Within DFT-HSE06, a Cl substitutional on O (Cl_{O}) in UO2 (Fm-3m) (1/16 substitution) is found to have a total spin moment ms of the cell of 17 μB and a maximum site-projected spin moment of 1.740 μB.

A Cd substitutional on Tl (Cd_{Tl}) (site 1 of 2) in FrTl3I4 (Cmmm) (1/12 substitution) was studied in DFT-r2SCAN, where its total spin moment ms of the cell equals 1 μB and its maximum site-projected spin moment equals 0.520 μB.

A neutral vacant Mg site (Va_{Mg}) in MgCd3S2Se2 (R3m) (32-atom supercell) was studied in DFT-r2SCAN (remark: doubtful: the moment doesn't fit the electron count, so bands are partly filled on this k-mesh), where its total spin moment ms of the cell equals 1.556 μB and its maximum site-projected spin moment equals 0.326 μB.

An Os substitutional on Ru (Os_{Ru}) in Ca2Ru2O7 (Fd-3m) (1/8 substitution) was studied in DFT-r2SCAN (remark: doubtful: two programs disagree under PBEsol), where its total spin moment ms of the cell equals 0.467 μB and its maximum site-projected spin moment equals 1.564 μB.

Within r2SCAN+rVV10, a Ni substitutional on Co (Ni_{Co}) in MoRuCoAl9 (R3) (1/4 substitution) (remark: doubtful) is found to have a total spin moment ms of the cell of 4.018 μB.

A Sc substitutional on Ca (Sc_{Ca}) in perovskite CaTiO3 (Pnma) (1/8 substitution) was studied in DFT-HSE06 (remark: doubtful), where its total spin moment ms of the cell equals 0.500 μB and its maximum site-projected spin moment equals 0.058 μB.

Within LDA+U, Sn substituting for Y in delafossite YCuO2 (R-3m) (1 in 7) is found to have a total spin moment ms of the cell of 0.910 μB and a maximum site-projected spin moment of 0.211 μB.

Within DFT-r2SCAN, a Ni substitutional on Ge (Ni_{Ge}) in GeS2 (I-42d) (1/10 substitution) is found to have a total spin moment ms of the cell of 1.999 μB and a maximum site-projected spin moment of 0.937 μB.

A Rb substitutional on Ra (Rb_{Ra}) in Ra2ZrSnO6 (Fm-3m) (1/8 substitution) was studied in DFT-PBEsol (remark: doubtful), where its total spin moment ms of the cell equals 1 μB.

Within WC, a Ni substitutional on Mn (Ni_{Mn}) in Rb2MnF5 (P4/mmm) (1/4 substitution) (remark: doubtful: the moment doesn't fit the electron count, so bands are partly filled on this k-mesh) is found to have a total spin moment ms of the cell of 2.829 μB and a maximum site-projected spin moment of 3.257 μB.

Within TASK, an In substitutional on Ge (In_{Ge}) in Sr3GeO5 (I4/mcm) (1/4 substitution) is found to have a total spin moment ms of the cell of 1 μB and a maximum site-projected spin moment of 0.203 μB.

A Be substitutional on Bi (Be_{Bi}) (3-fold site) in laitakarite (Bi4Se3) (1/16 substitution) was studied in BEEF-vdW (remark: doubtful: the moment doesn't fit the electron count, so bands are partly filled on this k-mesh), where its total spin moment ms of the cell equals 0.655 μB and its maximum site-projected spin moment equals 0.074 μB.

Within PBEsol+D3, a Sb substitutional on Cd (Sb_{Cd}) (next to 4 Se) in Cd3Se2Te (P31m) (1/18 substitution) (remark: doubtful: the moment doesn't fit the electron count, so bands are partly filled on this k-mesh) is found to have a total spin moment ms of the cell of 0.754 μB and a maximum site-projected spin moment of 0.212 μB.

Within mBEEF, a neutral native Rb interstitial (Rb_{i}) in Rb2SeCl6 (Fm-3m) (36-atom supercell) (remark: doubtful: a missing or small moment may come from starting with too little spin, or none) is found to have a total spin moment ms of the cell of 0.002 μB and a maximum site-projected spin moment of 0.001 μB.

Within DFT (LDA), an Al substitutional on S (Al_{S}) in GaS (R-3m) (1/26 substitution) is found to have a total spin moment ms of the cell of 1 μB and a maximum site-projected spin moment of 0.253 μB.

A neutral As-on-Ga antisite (site 2 of 3) in In3Ga3P5As (Pm) (24-atom cell) was studied in v2-sregTM, where its total spin moment ms of the cell equals 0.007 μB and its maximum site-projected spin moment equals 0.001 μB.

Within DFT-PBEsol, a Mg substitutional on Sc (Mg_{Sc}) (site 2 of 2) in Sc2PbHfO6 (R3) (1/8 substitution) (remark: doubtful) is found to have a total spin moment ms of the cell of 0.468 μB and a maximum site-projected spin moment of 0.045 μB.

Within DFT-PBEsol, a F substitutional on O (F_{O}) (site 2 of 5) in X1-Gd2SiO5 (1/20 substitution) is found to have a total spin moment ms of the cell of 55 μB and a maximum site-projected spin moment of 6.780 μB.

A neutral vacant As site (Va_{As}) in Ga2Al2P3As (Pm) (32-atom supercell) was studied in PBEsol+D3(BJ) (remark: doubtful: the moment doesn't fit the electron count, so bands are partly filled on this k-mesh), where its total spin moment ms of the cell equals 0.687 μB and its maximum site-projected spin moment equals 0.089 μB.

Within mBJ, a neutral vacant F site (Va_{F}) (site 4 of 4) in InNH5OF4 (P-1) (24-atom supercell) is found to have a total spin moment ms of the cell of 1 μB and a maximum site-projected spin moment of 0.484 μB.

Within HSE03, a Cr substitutional on Fe (Cr_{Fe}) in CuAl2-type FeGe2 (1/8 substitution) (remark: doubtful) is found to have a total spin moment ms of the cell of 18.34 μB.

Within DFT-PBEsol, a Li substitutional on Si (Li_{Si}) in SiO2 (I-42d) (Li doping level: 6.25%) is found to have a total spin moment ms of the cell of 3 μB and a maximum site-projected spin moment of 0.507 μB.

A P substitutional on S (P_{S}) (next to 1 Co and 3 Cr) in Cr4CoGaS8 (F-43m) (1/32 substitution) was studied in HSE12s (remark: doubtful: the cells may be in different spin or electronic states, so their differences needn't come from the stated change), where its total spin moment ms of the cell equals 59 μB.

Within WC, a Se substitutional on N (Se_{N}) in chalcopyrite-type CuPN2 (1/20 substitution) is found to have a total spin moment ms of the cell of 0.930 μB and a maximum site-projected spin moment of 0.179 μB.